According to r²SCAN, an NbOI2-type monolayer of TaOI2 (relaxed from a polar start) (remark: the same calculation in r2SCAN+rVV10 missed its lab check; it has no polar well) has a metal-site polar displacement along the M–O chains of 0.000 Å.